Calculated properties

## tetragonal SmAg2Si2(112) surface (I4/mmm), outermost layer Si, subsurface SmAg2
r²SCAN results
surface formation energy: 1.18 J/m²